## HCl_ad → Cl_ad + H_ad on MoSi2(112) (tetragonal, Si termination, preadsorbed O at 14.5 nm⁻²), 1.24 nm² cell
RPBE//rev-vdW-DF2 results
remark: not checked against measurements; the surface itself rearranges; the layer rearranges into a higher form than its reference, and a lower one may exist; the layer has a lower arrangement that the search missed; may include a further rebuilding of the surface
reaction energy relative to isolated adsorbed species, without coadsorbate interactions: -1.17 eV

## a-InGaZnO (In:Ga:Zn = 1:1:4), In atom (bonded to 5 O at 2.10 to 2.26 Å), defect-free, quenched sample 4
LAK on r2SCAN geometries results
remark: such values missed their lab check, which had only other elements; a learned potential made the glass
¹¹⁵In quadrupole coupling C_Q (eQV_zz/h): -175 MHz

## HF-mediated In–O bond scission in the In2O3 model cluster In(OH)2(H2O)-OIn(OH)2(H2O) in water, 3 further explicit waters, etchant at 1 mol/L, a path on which the metal first binds the new group
LC-ωPBE-D3(BJ)/SMD//B3LYP-D4 results
remark: this method missed its lab check; the change with temperature is unreliable; the metal has fewer neighbors than in many solids, so may react far more easily than its film; the metal may hold too few waters; ωB97M-V's barriers on metals are below measured ones; forms with a further bridge, which can be much lower, were left out
log10(k_Eyring/s⁻¹) per bond at 80 °C with 1 mol/L etchant: 4.8

## Mo((CH3)3CN) adsorbed on Mo(110)
rev-vdW-DF2 results
remark: this method missed its lab check; a bond is so stretched that an adsorbate may be little more than its pieces; a ligand is bound by another atom than usual
reaction energy to form it from solid molybdenum and gaseous CH4, NH3 and H2: 1.90 eV

## wurtzite ZnO with Be on 25% of the cation sites, (0001) film at +3% biaxial strain, one quasi-random Zn36Be12O48 cell
DFT-PBEsol results
remark: the same calculation in HSE06 missed its lab check
theoretical bandgap energy (counting any defect levels): 1.55 eV

## tetragonal (P42/nmc) HfO2 with La on 3.12% of the cation sites and Ta on 3.12% of the cation sites, stress-free, one quasi-random Hf30LaTaO64 cell
DFT-r2SCAN results
remark: the same calculation in r2SCAN+rVV10 missed its lab check; the tetragonal cell is distorted, and is tetragonal only on average; functionals disagree widely
average clamped static dielectric constant: 60.9
smallest principal static relative permittivity, strain-clamped: 19.2
ε_2^S (static, ε_1^S ≤ ε_2^S ≤ ε_3^S, principal values): 63.7
highest principal static relative permittivity at constant strain: 99.8

## m-zirconium oxide, Fe_Zr defect, charge 0, spin 2, about C1 symmetry, nucleus: O with 1 Fe at 2.00 Å and 3 Zr at 2.20 to 2.36 Å, 2.0 Å from the atom with the most spin
PBEsol on HSE06 geometries results
remark: the ground state is unsure
¹⁷O Fermi contact term: -3.11 MHz
¹⁷O axial hyperfine parameter b with A∥ = a + 2b: 1.39 MHz
¹⁷O nuclear quadrupole coupling e²Qq/h: -3.58 MHz
integrated spin magnetization in the atom's Voronoi volume: 0.033 electrons

## Mo native oxide, modeled as a-MoO3 with 4.1 OH/nm², reaction OH* + EtOH → OEt* + H2O (EtOH = ethanol), 1.46 nm² cell
r2SCAN+rVV10 results
remark: one patch of a glass that a learned potential made
q_Bader of the reacting H atom at the transition state: 0.66 e

## methylated amorphous SiO2 (a model of SiOCH), with 2.8 Si-CH3 and 1.4 OH per nm², reaction O-H* + Ru(EtCp)2 → O-Ru(EtCp)* + EtCpH (Ru(EtCp)2 = bis(ethylcyclopentadienyl)ruthenium) at a full inhibitor layer of butyltrihydroxysilane (bound by Si(nBu)(OH)3 → SiC4H11O3* + H*; 2.8 per nm²), less one molecule per cell,, 1.45 nm² cell, gas at 10 Pa
transition-state theory on r2SCAN+rVV10 results
remark: not checked against measurements; one patch of a glass that a learned potential made; the slab may have a lower form; with estimated vibrations
log10 of the first-order pre-exponential factor for reaction of the adsorbed species in s⁻¹ at 250 °C: 13.2
log10 of the surface reaction rate constant relative to the adsorbed state, k in s⁻¹, T = 250 °C: -12.0

## adlayer of chd on Al-terminated RuAl(100), 1.61 nm² cell, chd: 1,3-cyclohexadiene
rev-vdW-DF2 results
remark: not checked against measurements; a forced packing, past saturation
integral adsorption energy per adsorbate at 3.1 nm⁻² (negative if bound): -1.26 eV
integral adsorption energy per adsorbate at 4.3 nm⁻² (negative if bound): -0.45 eV
integral adsorption energy per adsorbate at 5.0 nm⁻² (negative if bound): -0.04 eV
integral adsorption energy per adsorbate at 5.6 nm⁻² (negative if bound): 0.37 eV

## the gas-phase dissociative ionization e⁻ + CHFI → CHF + I⁺ + 2 e⁻
ωB97M-V//ωB97X-D3(BJ) results
remark: not checked against measurements
thermochemical threshold E_th(0 K): 12.31 eV

## non-crystalline In2O3, O atom (neighbours In at 2.10 Å (which has 5 O), In at 2.21 Å (6 O), In at 2.21 Å (6 O); 2.48 Å from the defect) at an O vacancy (charge +2; the missing O was bonded to 3 In; nearest metals In at 2.5 Å, In at 2.7 Å, In at 2.8 Å, In at 2.9 Å and In at 3.6 Å), 1 eV broadening, energy scale calibrated to ZnO's measured peak
LAK with a full core hole on r2SCAN geometries results
remark: not checked against measurements; a learned potential made the glass
O K-edge absorption cross section at the 1st of 3 peaks: 0.90 Mb
absolute height of the 2nd of 3 peaks in the oxygen K-edge absorption spectrum: 0.73 Mb
O K-edge absorption cross section at the 3rd of 3 peaks: 0.42 Mb

## elemental silicon (Si), Mg_i defect
r2SCAN with HSE06 band edges results
remark: a lower state may be missing; a further charge may be stable
highest stable charge q: 2 e
lowest stable net charge: 0.00 e

## non-crystalline InGaZnO4, O atom (bonded to 1 Ga and 2 Zn; 2.50 Å from the defect) at an O vacancy holding two H (charge 0; as two H on metals; the missing O was bonded to 3 In and 1 Zn; nearest metals In at 1.8 Å, Zn at 2.0 Å, In at 2.2 Å, In at 2.6 Å and Ga at 3.5 Å)
LAK on r2SCAN geometries results
remark: such values missed their lab check; a learned potential made the glass; includes a lasting rearrangement of the glass
C_Q(¹⁷O): 4.07 MHz

## titanium trialuminide (TiAl3) (space group I4/mmm), chlorine trapped by the aluminum vacancy, the lowest of the inequivalent Al sites, Cl next to 4 Ti and 8 Al
DFT-r2SCAN results
remark: rough, from a coarse k-mesh
V_rel: 1.4 Å3

## SrBi3 (space group Pm-3m), r2SCAN structure
DFT-r2SCAN results
remark: without dispersion, so weakly bound layers or chains may lie too far apart
resistivity–mean free path product, constant-λ approximation: 13.0 ×10⁻¹⁶ Ω m²

## amorphous HfO2 surface bearing 6.7 OH groups per nm², reaction O-H* + MoCl5 → O-MoCl4* + HCl at a full inhibitor layer of 3-hexyne (bound by hexyne + H* → C6H11*; 2.5 per nm²), less one molecule per cell,, 1.19 nm² cell, gas at 10 Pa
transition-state theory on optB88-vdW//r2SCAN+rVV10 results
remark: not checked against measurements; from a constrained structure, not a true saddle; one patch of a glass that a learned potential made; the true top may be higher; with estimated vibrations
log10 of the net turnover frequency in s⁻¹ at 250 °C, neglecting competing reactions: 4.1
log10 of the net turnover frequency in s⁻¹ at 400 °C, neglecting competing reactions: 4.1
log10 of the net turnover frequency in s⁻¹ at 550 °C, neglecting competing reactions: 4.0

## Ag in place of one Ir atom 4.6 Å below the stepped Ir(211) surface
r2SCAN+rVV10 on rescaled rev-vdW-DF2 geometries results
remark: the same calculation in rev-vdW-DF2 missed its lab check on pure metals
substitutional energy of Ag at the Ir site (μ_Ag and μ_Ir from the pure solids): 1.59 eV

## single Ru-for-Ni substitution 2.1 Å under the mixed Al–Ni termination of NiAl(110)
BEEF-vdW on rescaled rev-vdW-DF2 geometries results
remark: the same calculation in rev-vdW-DF2 missed its lab check on pure metals
Ru-on-Ni substitutional formation energy E_form with chemical potentials from the elemental solids (Ni ferromagnetic): 0.07 eV
seg. energy (ref. like site at depth 4.2 Å, negative favors this site): 0.12 eV

## platinum dialuminide (PtAl2) (space group Fm-3m), (210) facet, outer planes as cut: Al2/Pt/Al2/Pt at depths of 0.0/0.7/1.3/2.0 Å
rev-vdW-DF2 results
remark: not checked against measurements
vacuum work function: 4.41 eV

## S in place of Al at the Σ11 (113)[1-10] symmetric tilt boundary of an L1_2 Al3Sc bicrystal, one solute atom per 1.11 nm²
RPBE results
remark: not checked against measurements
impurity segregation energy at the most favourable site with respect to a substitutional lattice site in bulk Al3Sc (negative = exothermic): -0.86 eV

## a-SiOₓ (x = 1.5, Si44O66 model), reaction Si-Si + HF → Si-F + H-Si of one molecule with one Si-Si bond, at one 2.37 Å bond picked for a low product, with the attacked Si bonded to 3 O and 1 Si, and the leaving Si to 2 O and 2 Si at angles of 99°, 109° and 117° to the bond
transition-state theory on r2SCAN+rVV10 results
remark: not checked against measurements; the glass is a bond-switching model; other bonds change too; no tunnelling or back reaction
log10 prefactor (s⁻¹, incl. ZPE term, 900 °C): 13.3

## gas-phase dissociative ionization e⁻ + Ir(acac)(CO) → Ir(CO)⁺ + acac + 2 e⁻, acac: acetylacetonato
PBE0-D3(BJ)//ωB97X-D3(BJ) results
remark: not checked against measurements
thermochemical threshold E_th(0 K): 12.15 eV

## gaseous Rh(EtCp)(CO), name: carbonyl(ethylcyclopentadienyl)rhodium
ωB97M-V without VV10//ωB97X-D3(BJ) results
remark: not checked against measurements; a ground state's spin is unsure
static isotropic electronic polarizability α_iso: 18.8 Å3

## a-InGaZnO (In:Ga:Zn = 2:1:2), O atom (neighbours Zn at 1.91 Å (which has 4 O), In at 2.14 Å (5 O), In at 2.21 Å (6 O), Zn at 2.24 Å (5 O)), defect-free, quenched sample 2, 1 eV broadening, energy scale calibrated to ZnO's measured peak
r2SCAN with half a core hole results
remark: not checked against measurements; a learned potential made the glass
O K-edge absorption cross section at the 1st of 2 peaks: 1.09 Mb
absolute height of the 2nd of 2 peaks in the oxygen K-edge absorption spectrum: 0.93 Mb

## amorphous TiO2 surface bearing 4.1 OH groups per nm², reaction MoCl5 → MoCl4* + Cl* at a full inhibitor layer of butanethiol (bound by BuSH + OH* → C4H9S* + H2O; 2.7 per nm²), 1.46 nm² cell, gas at 10 Pa
transition-state theory on rev-vdW-DF2//r2SCAN+rVV10 results
remark: not checked against measurements; from a constrained structure, not a true saddle; one patch of a glass that a learned potential made; with estimated vibrations
log10 of the surface reaction rate constant relative to the adsorbed state, k in s⁻¹, T = 400 °C: 5.0

## gaseous GaMe2(NH2), name: amidodimethylgallium
binary-encounter-Bethe (BEB) theory on Hartree-Fock orbitals with an ωB97M-V threshold results
remark: not checked against measurements
electron-impact TICS at 10 eV: 0.0915 Å²
electron-impact TICS at 12 eV: 0.551 Å²
electron-impact TICS at 15 eV: 1.57 Å²
electron-impact TICS at 20 eV: 4.19 Å²
electron-impact TICS at 30 eV: 7.80 Å²
electron-impact TICS at 50 eV: 10.9 Å²

## antiperovskite Sc3InC (space group Pm-3m), r2SCAN structure
PBEsol + Boltzmann transport with a constant mean free path results
remark: the same calculation in r2SCAN missed its lab check; its Fermi surface is small, so slight doping could change this greatly
ordinary R_H (295 K, B → 0): -133 ×10⁻¹⁰ m³/C

## step Al(N(CH3)2)Cl2* → AlCl2* + N(CH3)2* on the Al/Rh-terminated RhAl(110) surface
RPBE//rev-vdW-DF2 results
remark: this method puts whole depositions too far uphill
reaction energy relative to isolated adsorbed species, without coadsorbate interactions: 0.38 eV

## tetragonal (P42/nmc) ZrO2 with Gd on 3.12% of the cation sites and F on 1.56% of the anion sites, stress-free, one quasi-random Zr31GdO63F cell
HSE06 on r2SCAN+rVV10 geometries results
remark: not checked against measurements; 4f levels left out
highest occupied level relative to that of the polar Pca2_1 phase, aligned at the anions: -0.16 eV
CBM position referenced to the CBM of the polar Pca21 phase, using anion alignment: -0.01 eV

## (0001) face of beta-Si3N4 carrying 6.0 OH and 6.0 NH groups per square nanometer, etch step (*N)2SiF2 + H2O(g) → (*N)SiF2(OH) + *NH (H2O breaking the Si-N back bond; once the site has reacted with 1 HF; the site also has a dative bond to *NH2), 1.50 nm² cell
r2SCAN+rVV10 results
remark: the surface is metastable, as it has a lower form
ZPE correction to the activation energy from the adsorbed state: -0.09 eV
zero-point energy difference, transition state minus isolated reactants: 0.01 eV
ΔZPE_ads (before reaction): 0.1 eV
zero-point term in the energy of reaction, referenced to the separated reactants: 0.12 eV

## SiF2CH3(ads) → SiFCH3(ads) + F(ads) on Ni-terminated δ-Ni2Si(100) (axes b < a < c)
rev-vdW-DF2 results
Si-F separation at the saddle point for the dissociating bond: 2.21 angstrom
ν_imag of the transition state (magnitude, slab frozen): 168 cm^-1
net adsorbate charge at the transition state from Bader analysis: -0.34 e
zero-point energy correction to the forward activation energy: -0.03 eV